Mg3Ag12In (space group P4/mmm) / r2SCAN / ρλ along the worst axis 11.9 ×10⁻¹⁶ Ω m²